Formula & System & Theory & Remark & Result \\
\hline
a W vacancy near the interface of amorphous HfO2 on monolayer WSe2 & 3.2 Å into the monolayer WSe2 from interface 1, at a site bonded to 6 Se, Fermi level at the VBM of monolayer WSe2, against bcc W & r2SCAN+rVV10 & one site in one model; the carrier is trapped on other atoms nearby; not checked against measurements & defect formation energy E_f for q = -2 6.01 eV \\
SiCl3* on Si-terminated IrSi(011) (b < a < c) at a preadsorbed P coverage of 10.2 nm⁻² & in-plane cell area 1.57 nm² & optB88-vdW//rev-vdW-DF2 & the same calculation in rev-vdW-DF2 missed its lab check on clean surfaces; the surface itself rearranges; an adsorbed state may be short-lived & ΔE_form with HCl, SiH4 and H2 gases as the energy reference -3.19 eV; change in adsorption energy relative to the clean surface (positive = weaker binding) 0.78 eV \\
Cl dopant at the O site of amorphous In-Zn-O with cation ratio In:Zn = 1:1 & at an O site with original In–O bond lengths of 2.08, 2.12 and 2.15 Å, E_F at the CBM, referenced to ½Cl2 and ½O2 & DD-PBE0 & a learned potential made the glass; not checked against measurements; one site in one model; may include the glass's own relaxation; includes a lasting rearrangement of the glass & E^f (q = +1) 1.31 eV \\
cyclo[CCCHCHCHCH] adsorbed on a Si/Ti-terminated C54-TiSi2(131) slab (axes a < b < c) & - & rev-vdW-DF2 & this method missed its lab check & formation energy referenced to gas-phase CH4 and H2 5.69 eV \\